{"formula": "wurtzite AlN", "sg": "P63mc", "case": "interstitial N next to interstitial N, charge +1, spin 1/2, about C1 symmetry, nucleus: N with 1 N at 1.40 Å and 3 Al at 1.88 to 1.93 Å, 1.4 Å from the atom with the most spin", "xc": "r²SCAN on HSE06 geometries", "remark": "in a test radical the isotropic part was over 25% off the all-electron value", "isotropic ¹⁴N hfcc [MHz]": 1.87, "¹⁴N anisotropic hyperfine constant b (A∥ = a + 2b) [MHz]": 3.77}
{"formula": "hexagonal gallium mononitride", "case": "In–Mg defect pair (In(Ga)–Mg(Ga)), charge 0, spin 1/2, about C1 symmetry, nucleus: N with 3 Ga at 1.91 Å and 1 Mg at 2.05 Å, with the most spin", "xc": "DD-PBE0 on HSE06 geometries", "remark": "may not be the lowest state of this charge; the cell is far too small for this state; sensitive to the k-mesh", "isotropic ¹⁴N hfcc [MHz]": 2.04, "¹⁴N anisotropic hyperfine constant b (A∥ = a + 2b) [MHz]": 3.72, "¹⁴N quadrupole coupling constant e²qQ/h [MHz]": -1.42, "site spin magnetisation (Voronoi-cell integration) [electrons]": 0.071}
{"formula": "h-boron nitride", "sg": "P6_3/mmc", "case": "B–Mg defect pair (B(N)–Mg(B)), at the measured lattice, charge 0, spin 1/2, about C1 symmetry, nucleus: N with 3 B at 1.44 to 1.45 Å, 3.15 Å from the atom with the most spin, mean of 2 alike", "xc": "r²SCAN on HSE06 geometries", "remark": "in a test radical the isotropic part was over 25% off the all-electron value", "isotropic ¹⁴N hfcc [MHz]": 4.23, "¹⁴N anisotropic hyperfine constant b (A∥ = a + 2b) [MHz]": 1.29}
{"formula": "β-trisilicon tetranitride", "case": "Al–B defect pair (Al(Si)–B(Si)), charge -1, spin 1/2, about Cs symmetry, nucleus: N with 1 B at 1.59 Å and 2 Si at 1.73 Å, 2.58 Å from the atom with the most spin, mean of 2 alike", "xc": "r²SCAN on HSE06 geometries", "remark": "in a test radical the isotropic part was over 25% off the all-electron value", "isotropic ¹⁴N hfcc [MHz]": 5.16, "¹⁴N anisotropic hyperfine constant b (A∥ = a + 2b) [MHz]": 1.97}
{"formula": "θ-aluminium oxide", "sg": "C2/m", "case": "N–vacancy defect pair (N(O)–v(Al)), charge +1, spin 1/2, on the Al site with 4 O at a mean 1.77 Å and the O site with 3 Al at a mean 1.83 Å, about C1 symmetry, nucleus: N with 1 O at 1.20 Å, part of the defect and with the most spin", "xc": "PBEsol on HSE06 geometries", "isotropic ¹⁴N hfcc [MHz]": 10.5, "¹⁴N anisotropic hyperfine constant b (A∥ = a + 2b) [MHz]": 39.7, "¹⁴N quadrupole coupling constant e²qQ/h [MHz]": 5.79, "site spin magnetisation (Voronoi-cell integration) [electrons]": 0.679}
{"formula": "Si2N2O", "sg": "Cmc21", "case": "B on Si's site next to P on Si's site, charge +1, spin 1/2, about C1 symmetry, nucleus: N with 3 Si at 1.70 to 1.75 Å, 2.74 Å from the atom with the most spin", "xc": "DD-PBE0 on HSE06 geometries", "remark": "not fully relaxed", "isotropic ¹⁴N hfcc [MHz]": 4.74, "¹⁴N anisotropic hyperfine constant b (A∥ = a + 2b) [MHz]": 2.18, "¹⁴N quadrupole coupling constant e²qQ/h [MHz]": -2.15, "site spin magnetisation (Voronoi-cell integration) [electrons]": 0.037}